With PBEsol, we obtain for a S-on-O substitution in H4CrO2Cl2 [C2/m] (1 out of 6) (remark: not the ground state; doubtful: the cell's symmetry or starting geometry may have kept it from a lower structure) an energy of substitution of 3.31 eV. With HSE06, we obtain for a Te-on-Sb substitution (next to 3 Al and 1 Ga) in Ga3Al5As6Sb2 [Cm] (1 out of 6) (remark: doubtful: it includes the strain energy of another functional's geometry) an energy of substitution of 0.49 eV. Calculations on Na substituting for Ti in ilmenite-type ZnTiO3 [R-3] (1 in 8) with HSE06 (remark: doubtful: it includes the strain energy of another functional's geometry) yield an energy of substitution of 11.54 eV. Calculations on a Cl-on-O substitution (site 2 of 2) in Mg2WMoO6 [R3] (1 out of 24) with r2SCAN yield an energy of substitution of 3.89 eV. With OFR2, we obtain for a Cu-on-Ge substitution in A15 Mo3Ge [Pm-3n] (1 out of 8) (remark: doubtful: it includes the strain energy of another functional's geometry) an energy of substitution of 0.68 eV. Calculations on Mo substituting for Ta in TaRuPt2 [P4/mmm] (1 in 8) with vdW-DF3-opt1 (remark: doubtful: it includes the strain energy of another functional's geometry) yield an energy of substitution of 1.87 eV. With PBEsol, we obtain for a Br-on-Se substitution in Cu3NbSeTe3 [R3m] (1 out of 4) an energy of substitution of 1.10 eV. Calculations on a N-on-O substitution (2-fold site) in Li2SO4 [Cmcm] (1 out of 24) with r2SCAN yield an energy of substitution of 4.98 eV. Calculations on Bi substituting for Mo in W2MoS4Se2 [P-6m2] (1 in 4) with PBEsol (remark: doubtful: it includes the strain energy of another functional's geometry) yield an energy of substitution of 6.28 eV. Calculations on Sb substituting for Ge (site 2 of 3) in Ti3Nb3Ge4 [C2] (1 in 12) with r2SCAN yield an energy of substitution of 1.30 eV. Calculations on a Ca-on-Na substitution in KNaTa2O6 [Fm-3m] (1 out of 4) with r2SCAN (remark: doubtful) yield an energy of substitution of -1.76 eV. With PBEsol, we obtain for a Cd-on-Au substitution (4-fold site) in BaAu2GaAl [Cmme] (1 out of 12) an energy of substitution of 0.87 eV.